Relaxed structures from a DFT study of the reaction O-H* + Zr(NMe2)4 → O-Zr(NMe2)3* + HNMe2 (with further changes of bonds; Zr(NMe2)4 = tetrakis(dimethylamido)zirconium) on TiN(111), with a full layer of O in the places of the next N, and H on one O in three

They can include metastable forms and reference structures, such as a clean host or a free molecule. Learned potentials proposed many of the starting structures, and made any amorphous part.

A slab (C8H28N40O24Ti48Zr), relaxed in r2SCAN+rVV10 with the first 48 atoms held:
149
Lattice="10.3475 0 0 -5.1737 8.9612 0 0 0 32.5" pbc="T T F"
O 1.725 0 6
O 6.898 0 6
O -0.862 1.494 6
O 4.312 1.494 6
O 1.725 2.987 6
O 6.898 2.987 6
O -0.862 4.481 6
O 4.312 4.481 6
O -3.449 5.974 6
O 1.725 5.974 6
O -0.862 7.468 6
O 4.312 7.468 6
Ti 3.449 0 6.95
Ti 8.623 0 6.95
Ti 0.862 1.494 6.95
Ti 6.036 1.494 6.95
Ti -1.725 2.987 6.95
Ti 3.449 2.987 6.95
Ti 0.862 4.481 6.95
Ti 6.036 4.481 6.95
Ti -1.725 5.974 6.95
Ti 3.449 5.974 6.95
Ti -4.312 7.468 6.95
Ti 0.862 7.468 6.95
N 0 0 8.17
N 5.174 0 8.17
N 2.587 1.494 8.17
N 7.761 1.494 8.17
N 0 2.987 8.17
N 5.174 2.987 8.17
N -2.587 4.481 8.17
N 2.587 4.481 8.17
N 0 5.974 8.17
N 5.174 5.974 8.17
N -2.587 7.468 8.17
N 2.587 7.468 8.17
Ti 1.725 0 9.389
Ti 6.898 0 9.389
Ti -0.862 1.494 9.389
Ti 4.312 1.494 9.389
Ti 1.725 2.987 9.389
Ti 6.898 2.987 9.389
Ti -0.862 4.481 9.389
Ti 4.312 4.481 9.389
Ti -3.449 5.974 9.389
Ti 1.725 5.974 9.389
Ti -0.862 7.468 9.389
Ti 4.312 7.468 9.389
N 0.862 1.493 10.611
N 6.038 1.497 10.613
N -1.72 2.988 10.612
N 3.455 2.984 10.616
N 0.862 4.477 10.614
N 6.033 4.48 10.615
N -1.728 5.976 10.612
N 3.447 5.974 10.611
N 0.863 7.468 10.612
N 6.034 7.467 10.61
N -1.724 8.958 10.611
N 3.448 8.959 10.612
Ti -0.002 0.002 11.819
Ti 5.172 0.009 11.826
Ti 2.584 1.494 11.838
Ti 7.766 1.496 11.84
Ti 2.594 4.475 11.832
Ti 7.761 4.47 11.832
Ti -0.002 5.97 11.823
Ti 5.17 5.977 11.838
Ti -2.601 7.471 11.85
Ti 0.007 2.976 11.852
Ti 5.183 2.985 11.852
Ti 2.586 7.465 11.856
N -0.862 1.493 13.063
N 4.315 1.499 13.076
N 1.71 2.987 13.062
N 6.877 2.987 13.074
N -0.865 4.481 13.069
N 4.309 4.475 13.078
N -3.441 5.978 13.055
N 1.728 5.977 13.059
N -0.855 7.465 13.06
N 4.318 7.466 13.061
N -3.444 8.953 13.05
N 1.726 8.953 13.053
Ti 8.621 0.016 14.226
Ti 0.9 1.443 14.21
Ti 8.542 2.989 14.232
Ti 0.894 4.552 14.247
Ti 6.065 4.562 14.249
Ti 6.021 7.455 14.247
Ti 3.479 0.018 14.255
Ti 6.089 1.418 14.253
Ti 3.356 2.97 14.251
Ti 3.458 5.947 14.275
Ti -1.715 5.961 14.288
Ti 0.843 7.466 14.283
O -2.58 7.476 15.244
O 2.571 1.475 15.308
O 7.781 1.482 15.308
O -0.007 2.985 15.299
O -2.586 4.484 15.28
O 2.586 4.477 15.284
O -0.006 5.974 15.282
O 5.169 5.983 15.3
O 2.581 7.465 15.252
O 0 8.958 15.287
O 5.172 2.985 15.386
O -5.167 8.954 15.521
H -0.037 2.732 16.268
H 5.173 2.995 16.346
H 2.975 7.935 16.639
H -2.921 8.127 16.619
H -1.621 3.721 17.485
Zr 0 0.266 17.65
H 2.654 6.006 17.569
H 4.388 6.244 17.638
H 6.699 6.162 17.627
N -3.142 8.211 17.646
H 1.926 3 17.658
H 0.723 4.273 17.659
H -1.925 6.497 17.733
N 3.242 8.027 17.663
H 6.886 0.499 17.779
H 2.908 1.155 17.802
N -0.064 2.327 17.834
H 8.186 2.103 17.863
C 3.438 6.609 18.038
H -1.135 8.783 17.959
C -1.401 2.849 18.115
C 0.983 3.308 18.112
C -2.91 6.82 18.088
C 3.032 0.159 18.229
H 1.235 7.841 18.283
C 2.046 8.576 18.323
H 3.403 6.493 19.119
H -1.518 3.128 19.171
H 1.127 3.46 19.191
H -2.95 6.752 19.173
H 2.918 0.193 19.314
H 2.266 8.825 19.364
N 0.044 0.015 19.752
H 5.373 6.867 19.823
H -0.046 2.062 20.258
C 5.312 7.729 20.484
C 0.015 1.087 20.731
H 4.443 7.581 21.146
H -4.145 7.712 21.134
H 9.502 0.985 21.413
H 0.916 1.074 21.365

A slab (C8H28N40O24Ti48Zr), relaxed in r2SCAN+rVV10 with the first 48 atoms held:
149
Lattice="10.3475 0 0 -5.1737 8.9612 0 0 0 32.5" pbc="T T F"
O 1.725 0 6
O 6.898 0 6
O -0.862 1.494 6
O 4.312 1.494 6
O 1.725 2.987 6
O 6.898 2.987 6
O -0.862 4.481 6
O 4.312 4.481 6
O -3.449 5.974 6
O 1.725 5.974 6
O -0.862 7.468 6
O 4.312 7.468 6
Ti 3.449 0 6.95
Ti 8.623 0 6.95
Ti 0.862 1.494 6.95
Ti 6.036 1.494 6.95
Ti -1.725 2.987 6.95
Ti 3.449 2.987 6.95
Ti 0.862 4.481 6.95
Ti 6.036 4.481 6.95
Ti -1.725 5.974 6.95
Ti 3.449 5.974 6.95
Ti -4.312 7.468 6.95
Ti 0.862 7.468 6.95
N 0 0 8.17
N 5.174 0 8.17
N 2.587 1.494 8.17
N 7.761 1.494 8.17
N 0 2.987 8.17
N 5.174 2.987 8.17
N -2.587 4.481 8.17
N 2.587 4.481 8.17
N 0 5.974 8.17
N 5.174 5.974 8.17
N -2.587 7.468 8.17
N 2.587 7.468 8.17
Ti 1.725 0 9.389
Ti 6.898 0 9.389
Ti -0.862 1.494 9.389
Ti 4.312 1.494 9.389
Ti 1.725 2.987 9.389
Ti 6.898 2.987 9.389
Ti -0.862 4.481 9.389
Ti 4.312 4.481 9.389
Ti -3.449 5.974 9.389
Ti 1.725 5.974 9.389
Ti -0.862 7.468 9.389
Ti 4.312 7.468 9.389
N 3.45 0.001 10.61
N 0.862 1.493 10.612
N 6.036 1.495 10.611
N -1.722 2.986 10.614
N 3.45 2.985 10.612
N 0.859 4.477 10.612
N 6.034 4.479 10.612
N -1.726 5.978 10.613
N 3.445 5.974 10.614
N -4.31 7.466 10.612
N 0.865 7.47 10.616
N 3.449 8.955 10.615
Ti 0.001 0 11.844
Ti 5.17 0.001 11.836
Ti 2.582 1.492 11.819
Ti 7.759 1.483 11.831
Ti -2.586 4.479 11.825
Ti 2.58 4.475 11.842
Ti 0.006 5.968 11.832
Ti 5.166 5.981 11.829
Ti 0.006 2.977 11.851
Ti 5.173 2.985 11.855
Ti -2.583 7.481 11.851
Ti 2.588 7.461 11.851
N -0.858 1.504 13.058
N 4.307 1.486 13.061
N 1.724 2.986 13.063
N 6.892 2.985 13.059
N -0.862 4.482 13.069
N 4.318 4.474 13.054
N 1.731 5.989 13.072
N 6.895 5.965 13.064
N -0.874 7.461 13.056
N 4.302 7.468 13.078
N -3.445 8.953 13.053
N 1.73 8.957 13.076
Ti 0.878 1.444 14.209
Ti 3.435 3 14.228
Ti 8.551 2.995 14.247
Ti 0.893 4.548 14.244
Ti 0.776 7.481 14.244
Ti 6.004 7.455 14.25
Ti -1.707 8.96 14.244
Ti 8.684 0.07 14.255
Ti 6.059 1.475 14.271
Ti 6.04 4.488 14.292
Ti 3.485 5.892 14.25
Ti -1.719 5.954 14.289
O 0.028 0.01 15.32
O 5.165 0.005 15.292
O 7.76 1.488 15.279
O -0.003 2.996 15.293
O 5.172 2.979 15.257
O 2.581 4.461 15.301
O 7.758 4.483 15.281
O -0.004 5.974 15.28
O 5.173 5.969 15.283
O -2.59 7.463 15.262
O 2.586 7.466 15.387
O 2.58 1.493 15.531
H 0.209 2.858 16.297
H 2.55 7.45 16.347
H 4.523 2.615 16.631
H -2.879 7.899 16.65
H 5.418 0.72 17.366
H 3.89 4.505 17.497
H 9.31 1.126 17.605
Zr 2.238 1.437 17.608
N 4.29 2.459 17.645
H 8.734 2.778 17.567
H 6.051 6.463 17.599
H 5.218 8.007 17.594
N -3.026 8.142 17.687
N 0.475 2.582 17.752
H 0.01 4.64 17.777
H -0.952 7.858 17.902
C -0.877 2.115 18.04
H 6.346 2.088 17.962
H 1.709 4.274 17.973
C -4.292 7.465 18.037
C 5.392 1.561 18.062
C 4.389 3.829 18.194
C 0.707 3.934 18.249
H 5.441 4.127 18.249
H -1.919 6.409 18.162
C -1.878 7.488 18.343
H 5.27 1.205 19.082
H -1.079 2.085 19.12
H 5.943 7.401 19.12
H 3.933 3.908 19.179
H 0.602 3.991 19.341
H -1.884 7.691 19.415
H 0.638 0.652 19.5
N 2.579 1.499 19.684
C 1.365 0.951 20.263
H 4.375 2.331 20.411
C 3.47 1.845 20.763
H 1.568 0.053 20.869
H 0.853 1.679 20.911
H 3.773 0.957 21.344
H 2.984 2.531 21.475

A slab (C8H28N40O24Ti48Zr), relaxed in r2SCAN+rVV10 with the first 48 atoms held:
149
Lattice="10.3475 0 0 -5.1737 8.9612 0 0 0 32.5" pbc="T T F"
O 1.725 0 6
O 6.898 0 6
O -0.862 1.494 6
O 4.312 1.494 6
O 1.725 2.987 6
O 6.898 2.987 6
O -0.862 4.481 6
O 4.312 4.481 6
O -3.449 5.974 6
O 1.725 5.974 6
O -0.862 7.468 6
O 4.312 7.468 6
Ti 3.449 0 6.95
Ti 8.623 0 6.95
Ti 0.862 1.494 6.95
Ti 6.036 1.494 6.95
Ti -1.725 2.987 6.95
Ti 3.449 2.987 6.95
Ti 0.862 4.481 6.95
Ti 6.036 4.481 6.95
Ti -1.725 5.974 6.95
Ti 3.449 5.974 6.95
Ti -4.312 7.468 6.95
Ti 0.862 7.468 6.95
N 0 0 8.17
N 5.174 0 8.17
N 2.587 1.494 8.17
N 7.761 1.494 8.17
N 0 2.987 8.17
N 5.174 2.987 8.17
N -2.587 4.481 8.17
N 2.587 4.481 8.17
N 0 5.974 8.17
N 5.174 5.974 8.17
N -2.587 7.468 8.17
N 2.587 7.468 8.17
Ti 1.725 0 9.389
Ti 6.898 0 9.389
Ti -0.862 1.494 9.389
Ti 4.312 1.494 9.389
Ti 1.725 2.987 9.389
Ti 6.898 2.987 9.389
Ti -0.862 4.481 9.389
Ti 4.312 4.481 9.389
Ti -3.449 5.974 9.389
Ti 1.725 5.974 9.389
Ti -0.862 7.468 9.389
Ti 4.312 7.468 9.389
N 0.862 1.493 10.611
N 6.038 1.497 10.614
N -1.721 2.988 10.613
N 3.455 2.984 10.616
N 0.861 4.476 10.614
N 6.033 4.48 10.614
N -1.728 5.976 10.612
N 3.446 5.974 10.611
N 0.863 7.468 10.612
N 6.034 7.468 10.611
N -1.724 8.958 10.612
N 3.448 8.96 10.612
Ti 5.172 0.009 11.828
Ti 10.345 0.003 11.818
Ti 2.583 1.492 11.84
Ti 7.765 1.496 11.844
Ti 2.593 4.476 11.831
Ti 7.759 4.47 11.832
Ti -0.003 5.97 11.823
Ti 5.169 5.977 11.837
Ti 0.008 2.975 11.851
Ti 5.183 2.986 11.85
Ti -2.599 7.471 11.85
Ti 2.588 7.468 11.856
N -0.86 1.493 13.064
N 4.315 1.497 13.077
N 1.711 2.988 13.06
N 6.879 2.987 13.075
N -0.866 4.483 13.068
N 4.309 4.473 13.076
N -3.441 5.978 13.054
N 1.728 5.975 13.058
N -0.858 7.465 13.061
N 4.315 7.466 13.059
N -3.444 8.956 13.053
N 1.727 8.952 13.053
Ti 8.615 0.015 14.228
Ti 0.899 1.454 14.213
Ti 8.553 2.992 14.233
Ti 6.065 4.56 14.245
Ti 6.02 7.456 14.236
Ti 3.477 0.014 14.268
Ti 6.092 1.42 14.253
Ti 3.358 2.97 14.25
Ti 0.889 4.544 14.253
Ti 3.456 5.942 14.275
Ti -1.716 5.965 14.295
Ti 0.841 7.462 14.272
O 2.576 1.475 15.303
O 7.791 1.484 15.322
O 0.003 2.991 15.294
O -2.59 4.486 15.275
O 2.585 4.476 15.281
O -0.007 5.973 15.28
O 5.161 5.982 15.293
O -2.584 7.475 15.253
O 2.585 7.458 15.259
O 0 8.959 15.282
O 5.172 2.986 15.387
O -5.166 8.956 15.532
H -0.059 2.748 16.302
H 5.152 3.012 16.347
H -3.118 8.05 16.629
H 2.899 7.808 16.654
H 6.148 6.242 17.27
H 6.915 0.761 17.537
H -1.208 4.226 17.526
Zr 10.134 0.284 17.603
H 3.29 0.626 17.573
H 8.086 2.83 17.608
N -3.385 8.137 17.64
H 0.932 8.167 17.61
N -0.209 2.385 17.747
N 3.035 8.064 17.692
H 1.24 3.915 17.81
H -2.569 6.207 17.925
H 1.883 2.297 17.98
C -1.346 3.258 18.024
H 3.972 6.2 17.957
C -3.538 6.708 18.005
C 1.765 8.744 18.022
H 2.222 6.178 18.169
C -2.209 8.793 18.248
C 1.041 2.935 18.263
H -1.39 8.073 18.336
C 3.129 6.758 18.366
H 6.407 6.582 19.007
H -1.473 3.431 19.101
H 1.651 8.845 19.101
H 2.737 0.249 19.227
H 1.022 3.035 19.357
H 3.263 6.891 19.441
H 8.61 1.2 19.488
N 0.018 0.015 19.677
C 9.242 0.732 20.252
H -3.504 7.886 20.406
H 8.584 0.069 20.837
C -4.404 8.384 20.755
H -0.777 1.544 20.92
H 5.346 7.641 21.31
H 1.079 0.184 21.49

A slab (C8H28N40O24Ti48Zr), relaxed in r2SCAN+rVV10 with the first 48 atoms held:
149
Lattice="10.3475 0 0 -5.1737 8.9612 0 0 0 32.5" pbc="T T F"
O 1.725 0 6
O 6.898 0 6
O -0.862 1.494 6
O 4.312 1.494 6
O 1.725 2.987 6
O 6.898 2.987 6
O -0.862 4.481 6
O 4.312 4.481 6
O -3.449 5.974 6
O 1.725 5.974 6
O -0.862 7.468 6
O 4.312 7.468 6
Ti 3.449 0 6.95
Ti 8.623 0 6.95
Ti 0.862 1.494 6.95
Ti 6.036 1.494 6.95
Ti -1.725 2.987 6.95
Ti 3.449 2.987 6.95
Ti 0.862 4.481 6.95
Ti 6.036 4.481 6.95
Ti -1.725 5.974 6.95
Ti 3.449 5.974 6.95
Ti -4.312 7.468 6.95
Ti 0.862 7.468 6.95
N 0 0 8.17
N 5.174 0 8.17
N 2.587 1.494 8.17
N 7.761 1.494 8.17
N 0 2.987 8.17
N 5.174 2.987 8.17
N -2.587 4.481 8.17
N 2.587 4.481 8.17
N 0 5.974 8.17
N 5.174 5.974 8.17
N -2.587 7.468 8.17
N 2.587 7.468 8.17
Ti 1.725 0 9.389
Ti 6.898 0 9.389
Ti -0.862 1.494 9.389
Ti 4.312 1.494 9.389
Ti 1.725 2.987 9.389
Ti 6.898 2.987 9.389
Ti -0.862 4.481 9.389
Ti 4.312 4.481 9.389
Ti -3.449 5.974 9.389
Ti 1.725 5.974 9.389
Ti -0.862 7.468 9.389
Ti 4.312 7.468 9.389
N 0.861 1.496 10.614
N 6.038 1.49 10.611
N 3.452 2.988 10.613
N 8.623 2.986 10.611
N 0.857 4.479 10.614
N 6.031 4.478 10.612
N -1.727 5.977 10.616
N 3.447 5.976 10.612
N -4.308 7.471 10.613
N 0.866 7.467 10.61
N -1.721 8.959 10.614
N 3.448 8.957 10.61
Ti 10.337 0.006 11.842
Ti 2.582 1.489 11.833
Ti 7.769 1.495 11.828
Ti -0.012 2.987 11.845
Ti 5.185 2.966 11.845
Ti 2.58 4.479 11.829
Ti 7.76 4.479 11.835
Ti 0.001 5.991 11.841
Ti 5.176 5.979 11.828
Ti -2.588 7.478 11.846
Ti 0 8.952 11.831
Ti 2.586 7.463 11.854
N -0.858 1.503 13.075
N 4.306 1.501 13.051
N 1.726 2.982 13.065
N 6.892 2.997 13.051
N -0.864 4.449 13.066
N 4.302 4.496 13.065
N 1.731 5.986 13.06
N 6.897 5.968 13.066
N -0.866 7.468 13.078
N 4.299 7.46 13.055
N -3.423 8.946 13.07
N 1.715 8.956 13.058
Ti 8.623 0.012 14.217
Ti 0.926 1.425 14.228
Ti 6.048 1.49 14.216
Ti 0.903 4.54 14.221
Ti -1.697 5.884 14.226
Ti 5.964 7.452 14.22
Ti 3.528 0.061 14.261
Ti 8.522 2.943 14.269
Ti 3.428 3.004 14.288
Ti 6.024 4.505 14.292
Ti 3.434 5.997 14.304
Ti 0.844 7.445 14.279
O 5.156 2.997 15.22
O -0.022 5.948 15.225
O -5.155 8.954 15.247
O 2.604 1.498 15.279
O 2.582 4.475 15.26
O 7.747 4.472 15.271
O 5.17 5.982 15.28
O 5.26 0.021 15.421
O 7.712 1.413 15.42
O 0.009 2.982 15.372
O -2.59 7.459 15.364
O 2.553 7.561 15.409
H 0.104 3.031 16.327
H -2.592 7.398 16.324
H 5.272 2.123 16.631
H 4.368 8.688 16.635
Zr 1.648 8.869 17.236
H 0.701 5.036 17.341
H 2.292 5.764 17.306
H 7.22 3.293 17.445
H -1.193 6.277 17.414
H 5.634 4.047 17.532
N 5.593 1.938 17.591
N 3.977 8.788 17.587
H -0.998 1.921 17.731
N 0.714 7.103 17.664
H 0.537 1.02 17.759
C 1.328 5.807 17.809
H 4.088 6.7 17.775
H -1.163 8.026 17.762
H 3.708 1.057 17.886
C 6.243 3.227 17.925
C -0.688 7.067 17.992
C -0.505 1.02 18.102
C 4.406 7.587 18.321
C 4.362 1.774 18.382
H 3.819 2.724 18.439
H 5.5 7.556 18.401
H 1.469 5.526 18.867
H 6.338 3.339 19.001
H -0.872 6.865 19.06
H -0.523 1.032 19.189
H 3.967 7.589 19.319
N 6.906 0.088 19.364
H 4.602 1.423 19.386
H 7.815 2.001 19.406
H 0.995 7.164 19.948
C 7.408 1.246 20.072
C 1.343 8.094 20.379
H 6.622 1.729 20.682
H 8.207 0.968 20.782
H 0.542 8.495 21.026
H 2.184 7.861 21.055

A slab (C8H28N40O24Ti48Zr), relaxed in r2SCAN+rVV10 with the first 48 atoms held:
149
Lattice="10.3475 0 0 -5.1737 8.9612 0 0 0 32.5" pbc="T T F"
O 1.725 0 6
O 6.898 0 6
O -0.862 1.494 6
O 4.312 1.494 6
O 1.725 2.987 6
O 6.898 2.987 6
O -0.862 4.481 6
O 4.312 4.481 6
O -3.449 5.974 6
O 1.725 5.974 6
O -0.862 7.468 6
O 4.312 7.468 6
Ti 3.449 0 6.95
Ti 8.623 0 6.95
Ti 0.862 1.494 6.95
Ti 6.036 1.494 6.95
Ti -1.725 2.987 6.95
Ti 3.449 2.987 6.95
Ti 0.862 4.481 6.95
Ti 6.036 4.481 6.95
Ti -1.725 5.974 6.95
Ti 3.449 5.974 6.95
Ti -4.312 7.468 6.95
Ti 0.862 7.468 6.95
N 0 0 8.17
N 5.174 0 8.17
N 2.587 1.494 8.17
N 7.761 1.494 8.17
N 0 2.987 8.17
N 5.174 2.987 8.17
N -2.587 4.481 8.17
N 2.587 4.481 8.17
N 0 5.974 8.17
N 5.174 5.974 8.17
N -2.587 7.468 8.17
N 2.587 7.468 8.17
Ti 1.725 0 9.389
Ti 6.898 0 9.389
Ti -0.862 1.494 9.389
Ti 4.312 1.494 9.389
Ti 1.725 2.987 9.389
Ti 6.898 2.987 9.389
Ti -0.862 4.481 9.389
Ti 4.312 4.481 9.389
Ti -3.449 5.974 9.389
Ti 1.725 5.974 9.389
Ti -0.862 7.468 9.389
Ti 4.312 7.468 9.389
N 0.864 1.496 10.613
N 6.036 1.493 10.612
N -1.72 2.983 10.615
N 3.454 2.988 10.612
N 0.859 4.479 10.615
N 6.035 4.478 10.614
N -1.727 5.974 10.611
N 3.446 5.977 10.613
N -4.31 7.469 10.612
N 0.86 7.467 10.611
N -1.725 8.959 10.612
N 3.449 8.958 10.612
Ti -0.003 0.008 11.83
Ti 5.176 0.001 11.819
Ti 2.592 1.495 11.84
Ti 7.758 1.492 11.842
Ti -2.578 4.475 11.83
Ti 2.587 4.471 11.831
Ti -0.002 5.977 11.836
Ti 5.172 5.972 11.825
Ti 2.572 7.471 11.85
Ti 0.006 2.983 11.851
Ti 5.18 2.977 11.851
Ti -2.586 7.467 11.855
N -0.86 1.5 13.077
N 4.311 1.493 13.063
N 1.706 2.987 13.073
N 6.885 2.988 13.059
N -0.864 4.473 13.076
N 4.308 4.48 13.068
N -3.447 5.977 13.059
N 1.734 5.98 13.055
N -0.856 7.466 13.06
N 4.319 7.464 13.063
N -3.449 8.951 13.054
N 1.728 8.953 13.053
Ti 3.443 0.016 14.228
Ti 6.068 1.454 14.209
Ti 3.373 2.993 14.242
Ti 6.062 4.544 14.248
Ti 0.891 4.56 14.244
Ti 0.85 7.451 14.243
Ti 8.647 0.019 14.251
Ti 0.913 1.419 14.25
Ti 8.529 2.968 14.253
Ti -1.721 5.944 14.27
Ti 3.462 5.957 14.288
Ti 6.025 7.466 14.291
O 2.604 1.487 15.3
O 7.735 1.472 15.32
O 5.164 2.992 15.292
O 2.586 4.483 15.278
O 7.761 4.477 15.278
O -0.003 5.982 15.292
O 5.17 5.976 15.28
O -2.582 7.462 15.257
O 2.589 7.466 15.261
O -5.173 8.957 15.282
O -0.001 2.985 15.386
O 5.175 0.003 15.53
H 5.175 2.738 16.298
H 0.027 3.004 16.346
H -1.946 7.841 16.631
H 2.353 7.935 16.648
H -0.759 6.115 17.367
H 1.91 0.376 17.492
Zr 5.391 0.271 17.607
H 8.57 0.966 17.596
H 7.299 2.944 17.596
H 6.161 4.275 17.565
N -1.693 7.966 17.645
H 4.306 8.426 17.606
N 5.28 2.37 17.749
N 2.215 8.182 17.686
H 3.736 3.808 17.781
H 1.412 6.247 17.892
H 3.197 2.155 17.976
C 6.365 3.304 18.036
H -2.407 6.004 17.967
C 3.438 8.931 18.04
C -1.471 6.563 18.064
H 3.151 6.349 18.155
C -2.926 8.571 18.194
C 3.996 2.85 18.251
C 2.199 6.859 18.337
H -3.711 7.811 18.259
H 8.72 0.035 19.123
H 6.498 3.46 19.115
H -1.099 6.49 19.082
H 2.412 0.052 19.175
H 4.003 2.967 19.343
H 2.026 6.962 19.409
H 6.873 1.263 19.5
N 5.168 0.007 19.683
C 6.252 0.78 20.262
H -1.627 7.832 20.41
C -0.751 8.369 20.762
H 6.929 0.152 20.864
H 5.88 1.584 20.915
H -0.135 7.659 21.339
H 4.076 0.171 21.477

A slab (C6H21N39O24Ti48Zr), relaxed in r2SCAN+rVV10 with the first 48 atoms held:
139
Lattice="10.3475 0 0 -5.1737 8.9612 0 0 0 32.5" pbc="T T F"
O 1.725 0 6
O 6.898 0 6
O -0.862 1.494 6
O 4.311 1.494 6
O 1.725 2.987 6
O 6.898 2.987 6
O -0.862 4.481 6
O 4.311 4.481 6
O -3.449 5.974 6
O 1.725 5.974 6
O -0.862 7.468 6
O 4.312 7.468 6
Ti 3.449 0 6.95
Ti 8.623 0 6.95
Ti 0.862 1.494 6.95
Ti 6.036 1.494 6.95
Ti -1.725 2.987 6.95
Ti 3.449 2.987 6.95
Ti 0.862 4.481 6.95
Ti 6.036 4.481 6.95
Ti -1.725 5.974 6.95
Ti 3.449 5.974 6.95
Ti -4.311 7.468 6.95
Ti 0.862 7.468 6.95
N 0 0 8.17
N 5.174 0 8.17
N 2.587 1.494 8.17
N 7.761 1.494 8.17
N 0 2.987 8.17
N 5.174 2.987 8.17
N -2.587 4.481 8.17
N 2.587 4.481 8.17
N 0 5.974 8.17
N 5.174 5.974 8.17
N -2.587 7.468 8.17
N 2.587 7.468 8.17
Ti 1.725 0 9.389
Ti 6.898 0 9.389
Ti -0.862 1.494 9.389
Ti 4.311 1.494 9.389
Ti 1.725 2.987 9.389
Ti 6.898 2.987 9.389
Ti -0.862 4.481 9.389
Ti 4.311 4.481 9.389
Ti -3.449 5.974 9.389
Ti 1.725 5.974 9.389
Ti -0.862 7.468 9.389
Ti 4.312 7.468 9.389
N 0.863 1.494 10.621
N 6.036 1.5 10.611
N -1.718 2.985 10.617
N 3.456 2.988 10.616
N 0.863 4.473 10.61
N 6.035 4.479 10.62
N -1.731 5.975 10.608
N 3.449 5.974 10.612
N -4.312 7.467 10.614
N 0.86 7.467 10.602
N -1.731 8.959 10.608
N 3.449 8.96 10.611
Ti 5.169 0.009 11.81
Ti 2.601 1.492 11.846
Ti 7.761 1.498 11.844
Ti -2.576 4.478 11.843
Ti 2.587 4.473 11.843
Ti -0.003 5.962 11.813
Ti 5.162 5.973 11.838
Ti 2.577 7.468 11.827
Ti 5.161 8.96 11.837
Ti 0.01 2.991 11.852
Ti 5.184 2.98 11.855
Ti -2.593 7.467 11.854
N 6.921 0.009 13.028
N 1.746 5.961 13.028
N -0.887 7.466 13.027
N -0.863 1.494 13.081
N 4.313 1.492 13.08
N 1.707 2.986 13.075
N 6.88 2.985 13.076
N -0.86 4.478 13.08
N 4.31 4.477 13.081
N -3.448 5.982 13.067
N 4.312 7.467 13.079
N -3.446 8.948 13.067
Ti 0.837 7.462 14.081
Ti 0.903 1.419 14.249
Ti 6.059 1.413 14.232
Ti 0.885 4.559 14.243
Ti 3.462 0.016 14.277
Ti 8.646 0.006 14.294
Ti 3.357 2.999 14.255
Ti 8.532 2.97 14.257
Ti 6.074 4.553 14.252
Ti -1.714 5.954 14.276
Ti 3.466 5.965 14.287
Ti -4.301 7.464 14.322
O 2.599 1.486 15.277
O 7.756 1.475 15.265
O -2.577 4.482 15.277
O 2.581 4.489 15.267
O 5.164 5.975 15.276
O 0.035 6.06 15.346
O -2.572 7.465 15.271
O 5.167 8.953 15.274
O 0 2.986 15.378
O 5.168 2.985 15.387
O 2.484 7.479 15.372
O 0.056 8.859 15.384
H 0.027 2.98 16.34
H 5.158 3.017 16.349
H -1.74 7.529 16.785
Zr 1.028 7.485 16.969
H 6.472 1.63 17.156
H 3.569 5.213 17.541
H 1.707 3.722 17.568
H 3.867 0.669 17.729
N -1.231 7.532 17.684
H -1.672 5.486 17.77
H 3.365 6.922 17.91
H 0.073 4.332 17.951
N 1.572 5.782 17.954
C 6.665 1.383 18.197
C 1.135 4.432 18.185
C 3.008 5.914 18.172
C -1.737 6.361 18.416
C -1.606 8.788 18.353
N 1.55 8.909 18.377
H 7.622 1.858 18.461
H -2.691 8.835 18.499
H -2.788 6.502 18.69
H 5.891 1.838 18.838
H 1.269 4.136 19.237
H 3.276 5.748 19.226
H -1.149 6.196 19.32
H -1.105 8.859 19.318
C 1.885 8.604 19.755
H 1.866 7.53 19.937
H 8.056 0.024 20.021
H 6.344 0.115 20.448
